PbTi₅ (Cmmm, orthorhombic) by HSE -> bulk modulus 116 GPa
ScSiTe₃ (P-31m, trigonal) by HSE06+D3 -> bulk modulus 20 GPa
UBi (Pm-3m) by rVV10 -> bulk modulus 69 GPa
Cu₂GeTe₄Zn (Ama2, orthorhombic) by SevenNet-l3i5 (machine-learned potential) -> bulk modulus 44 GPa
PbI₂ (lead diiodide) (Pnma, orthorhombic) by r²SCAN -> bulk modulus 11 GPa [lab value: PbI2 (CdI2 type, P-3m1): bulk modulus 15.44 GPa (298 K, adiabatic, Hill average from single-crystal constants, Brillouin scattering)]
Ag4TiTe4 (I-42m) by PET-OMat-S (machine-learned potential) -> bulk modulus 34 GPa
AgAsC₂Mn₄ (P-6m2, hexagonal) by PET-OMat-S (machine-learned potential) -> bulk modulus 160 GPa
AlCdPt₂ (P4/mmm, tetragonal), using the MgPt₂Al cell parameters by GGA-PBEsol -> bulk modulus 221 GPa
La6FeCoC8 (P-1) by PET-OMat-S (machine-learned potential) -> bulk modulus 89 GPa
Ni2Ag3 (I4/mmm) by SevenNet-l3i5 (machine-learned potential) -> bulk modulus 115 GPa
beta-cristobalite silicon(IV) oxide (I-42d, tetragonal) by HSE -> bulk modulus 26 GPa [lab value: SiO2 (amorphous, fused quartz): bulk modulus 36.5 GPa]
Lu₂SSe₂ (Immm, orthorhombic) by PET-OMat-S (machine-learned potential) -> bulk modulus 46 GPa
Ag₂PdSn₄ (C2/m, monoclinic) by PET-OMat-S (machine-learned potential) -> bulk modulus 62 GPa
AlCu₂Sc₂ (Immm, orthorhombic) by PET-OMat-S (machine-learned potential) -> bulk modulus 91 GPa
Ag₂Au₇ (P-31m, trigonal) by MACE-MPA-0 (machine-learned potential) -> bulk modulus 120 GPa
Ge₄LuTiZr₄ (P4/m, tetragonal) by HSE -> bulk modulus 125 GPa
SbSeI (antimony selenide iodide) (P6₃mc, hexagonal) by rev-vdW-DF2 -> bulk modulus 23 GPa
HfS (hafnium monosulfide) (P6₃/mmc, hexagonal) by HSE -> bulk modulus 161 GPa
Sc3RuIr2Ga3 (P-62m) by SevenNet-l3i5 (machine-learned potential) -> bulk modulus 140 GPa
Ca₂CuO₆Ru (R3, rhombohedral) by MACE-MPA-0 (machine-learned potential) -> bulk modulus 103 GPa
F₆InY (R-3, rhombohedral) by r²SCAN -> bulk modulus 7 GPa
Hf3RhCo2Al3 (P-62m) by MACE-MPA-0 (machine-learned potential) -> bulk modulus 158 GPa
Sr2MgCd3 (Cm) by r²SCAN -> bulk modulus 33 GPa
W8Re (I4/mmm), on the lattice of Nb8Re by GGA-PBEsol -> bulk modulus 218 GPa